[DFT-r2SCAN] half-Heusler SnPdHf: 1D u_rms(Hf) at 298 K = 0.066 Å, 1D u_rms(Pd) at 298 K = 0.069 Å, 1D u_rms(Sn) at 298 K = 0.069 Å
[DFT-r2SCAN] PX-phase TiPbO3: 1D u_rms(Pb) at 298 K = 0.104 Å, 1D u_rms(Ti) at 298 K = 0.069 Å, 1D u_rms(O) at 298 K = 0.093 Å
[DFT-r2SCAN] IrGeP in Pmn2_1: 1D u_rms(Ir) at 298 K = 0.050 Å, 1D u_rms(Ge) at 298 K = 0.062 Å, 1D u_rms(P) at 298 K = 0.059 Å
[r2SCAN+U] MnInMoF6 in P-31c: 1D u_rms(Mn) at 298 K = 0.153 Å, 1D u_rms(In) at 298 K = 0.181 Å, 1D u_rms(Mo) at 298 K = 0.140 Å, 1D u_rms(F) at 298 K = 0.182 Å
[r2SCAN+U] SrCaMnGaO5 in C2: 1D u_rms(Sr) at 298 K = 0.079 Å, 1D u_rms(Ca) at 298 K = 0.082 Å, 1D u_rms(Mn) at 298 K = 0.069 Å, 1D u_rms(Ga) at 298 K = 0.070 Å, 1D u_rms(O) at 298 K = 0.087 Å
[r2SCAN+U] spinel Co2ZnO4: 1D u_rms(Zn) at 298 K = 0.065 Å, 1D u_rms(Co) at 298 K = 0.049 Å, 1D u_rms(O) at 298 K = 0.061 Å
[DFT-r2SCAN] tsumgallite (GaO2H): 1D u_rms(Ga) at 298 K = 0.062 Å, 1D u_rms(O) at 298 K = 0.070 Å, 1D u_rms(H) at 298 K = 0.128 Å
[r2SCAN+U] MnCs2F4 in I4/mmm: 1D u_rms(Cs) at 298 K = 0.125 Å, 1D u_rms(Mn) at 298 K = 0.100 Å, 1D u_rms(F) at 298 K = 0.133 Å
[DFT-r2SCAN] Al4Sr in I4/mmm: 1D u_rms(Sr) at 298 K = 0.101 Å, 1D u_rms(Al) at 298 K = 0.103 Å
[r2SCAN+U] Fe3YSr2O8 in P4/mmm: 1D u_rms(Sr) at 298 K = 0.085 Å, 1D u_rms(Y) at 298 K = 0.067 Å, 1D u_rms(Fe) at 298 K = 0.064 Å, 1D u_rms(O) at 298 K = 0.089 Å
[r2SCAN+rVV10] chalcopyrite CdGeAs2 in I-42d: 1D u_rms(Cd) at 298 K = 0.129 Å, 1D u_rms(Ge) at 298 K = 0.097 Å, 1D u_rms(As) at 298 K = 0.103 Å
[r2SCAN+U] clinopyroxene MnCaGe2O6: 1D u_rms(Ca) at 298 K = 0.089 Å, 1D u_rms(Mn) at 298 K = 0.080 Å, 1D u_rms(Ge) at 298 K = 0.070 Å, 1D u_rms(O) at 298 K = 0.090 Å
[DFT-r2SCAN] Ga2CaP2 in P6_3/mmc: 1D u_rms(Ca) at 298 K = 0.091 Å, 1D u_rms(Ga) at 298 K = 0.087 Å, 1D u_rms(P) at 298 K = 0.082 Å
[r2SCAN+U] SnFeBi2O6 in P2_1/c: 1D u_rms(Bi) at 298 K = 0.085 Å, 1D u_rms(Fe) at 298 K = 0.081 Å, 1D u_rms(Sn) at 298 K = 0.064 Å, 1D u_rms(O) at 298 K = 0.093 Å
[DFT-r2SCAN] Zn2BaO3 in Immm: 1D u_rms(Ba) at 298 K = 0.087 Å, 1D u_rms(Zn) at 298 K = 0.079 Å, 1D u_rms(O) at 298 K = 0.089 Å
[DFT-r2SCAN] InSbO4 in Cmmm: 1D u_rms(In) at 298 K = 0.062 Å, 1D u_rms(Sb) at 298 K = 0.055 Å, 1D u_rms(O) at 298 K = 0.079 Å
[DFT-r2SCAN] cubic perovskite RuBaO3 in Pm-3m: 1D u_rms(Ba) at 298 K = 0.070 Å, 1D u_rms(Ru) at 298 K = 0.049 Å, 1D u_rms(O) at 298 K = 0.085 Å
[DFT-r2SCAN] Cr3Si-type AlMo3: 1D u_rms(Mo) at 298 K = 0.052 Å, 1D u_rms(Al) at 298 K = 0.064 Å
[DFT-r2SCAN] PtSe in P42/mmc: 1D u_rms(Pt) at 298 K = 0.084 Å, 1D u_rms(Se) at 298 K = 0.079 Å
[DFT-r2SCAN] La3Ca2Sb3O14 in R-3m: 1D u_rms(Ca) at 298 K = 0.094 Å, 1D u_rms(La) at 298 K = 0.072 Å, 1D u_rms(Sb) at 298 K = 0.053 Å, 1D u_rms(O) at 298 K = 0.080 Å
[r2SCAN+U] PtFe2Ba3O9 in P6_3mc: 1D u_rms(Ba) at 298 K = 0.077 Å, 1D u_rms(Fe) at 298 K = 0.064 Å, 1D u_rms(Pt) at 298 K = 0.054 Å, 1D u_rms(O) at 298 K = 0.089 Å
[r2SCAN+rVV10] Th(NO3)2(OH)2·2H2O in C2/c: 1D u_rms(Th) at 298 K = 0.091 Å, 1D u_rms(N) at 298 K = 0.111 Å, 1D u_rms(H) at 298 K = 0.181 Å, 1D u_rms(O) at 298 K = 0.132 Å
[DFT-r2SCAN] Sr2IrO8H8 in P2_1/c: 1D u_rms(Sr) at 298 K = 0.094 Å, 1D u_rms(Ir) at 298 K = 0.075 Å, 1D u_rms(O) at 298 K = 0.105 Å, 1D u_rms(H) at 298 K = 0.163 Å
[DFT-r2SCAN] CaNa2P4O12 in P4/nbm: 1D u_rms(Na) at 298 K = 0.134 Å, 1D u_rms(Ca) at 298 K = 0.085 Å, 1D u_rms(P) at 298 K = 0.074 Å, 1D u_rms(O) at 298 K = 0.094 Å
[DFT-r2SCAN] NbCu3Se3S in R3m: 1D u_rms(Cu) at 298 K = 0.120 Å, 1D u_rms(Nb) at 298 K = 0.080 Å, 1D u_rms(Se) at 298 K = 0.100 Å, 1D u_rms(S) at 298 K = 0.100 Å
[r2SCAN+rVV10] ZnMgSe2 in R3m: 1D u_rms(Mg) at 298 K = 0.121 Å, 1D u_rms(Zn) at 298 K = 0.120 Å, 1D u_rms(Se) at 298 K = 0.108 Å
[r2SCAN+rVV10] ZnCdTe2 in P3m1: 1D u_rms(Cd) at 298 K = 0.150 Å, 1D u_rms(Zn) at 298 K = 0.135 Å, 1D u_rms(Te) at 298 K = 0.122 Å
[DFT-r2SCAN] AlCsO2 in Fd-3m: 1D u_rms(Cs) at 298 K = 0.136 Å, 1D u_rms(Al) at 298 K = 0.073 Å, 1D u_rms(O) at 298 K = 0.125 Å
[DFT-r2SCAN] RhAuO2 in P6_3/mmc: 1D u_rms(Au) at 298 K = 0.078 Å, 1D u_rms(Rh) at 298 K = 0.055 Å, 1D u_rms(O) at 298 K = 0.069 Å
[r2SCAN+U] VCaF4 in C2/c: 1D u_rms(Ca) at 298 K = 0.082 Å, 1D u_rms(V) at 298 K = 0.078 Å, 1D u_rms(F) at 298 K = 0.106 Å
[DFT-r2SCAN] InMg2BiO6 in R3: 1D u_rms(Bi) at 298 K = 0.056 Å, 1D u_rms(Mg) at 298 K = 0.073 Å, 1D u_rms(In) at 298 K = 0.064 Å, 1D u_rms(O) at 298 K = 0.074 Å
[DFT-r2SCAN] Zr6C3N2 in C2/m: 1D u_rms(Zr) at 298 K = 0.052 Å, 1D u_rms(C) at 298 K = 0.062 Å, 1D u_rms(N) at 298 K = 0.063 Å